Calculated properties

Hf5SnGe2 (space group I4/mcm) by r²SCAN => calculated E_g (with SOC) 0.00 eV
trigonal V₂CTe₂ (space group P3̄m1) by HSE06 => calculated E_g (with SOC) 0.00 eV
tetragonal Ca₂Pt₄Ga₃Al (space group P4̄m2) by r²SCAN => calculated E_g (with SOC) 0.00 eV
rhombohedral La₂BiS (space group R3̄m) by r2SCAN+rVV10 => calculated E_g (with SOC) 0.00 eV
rhombohedral NiRh₂Sn₄ (space group R3̄m) by r²SCAN => calculated E_g (with SOC) 0.00 eV
Cu2PdSn (space group P4/mmm) by r²SCAN => calculated E_g (with SOC) 0.00 eV
CsRuOsO6 (space group Imma) by r²SCAN => calculated E_g (with SOC) 0.00 eV
tetragonal VPt₉Zn₂ (space group P4/mmm) by r²SCAN => calculated E_g (with SOC) 0.00 eV
ZrTaB3 (space group Cmcm) by r²SCAN => calculated E_g (with SOC) 0.00 eV
tetragonal CoPd₅Te (space group P4/mmm) by r²SCAN => calculated E_g (with SOC) 0.00 eV
Ca3Ag2Au9 (space group Immm) by r²SCAN => calculated E_g (with SOC) 0.00 eV
CuAu3Zn8 (space group Fmmm) by r²SCAN => calculated E_g (with SOC) 0.00 eV
rhombohedral Hf₃V₈Mo (space group R3m) by r²SCAN => calculated E_g (with SOC) 0.00 eV
tetragonal CaLaSb (space group I4/mmm) by r2SCAN+rVV10 => calculated E_g (with SOC) 0.00 eV
CaAg4Au (space group F-43m) by r²SCAN => calculated E_g (with SOC) 0.00 eV
Ta2CTeSe (space group P3m1) by HSE06 => calculated E_g (with SOC) 0.00 eV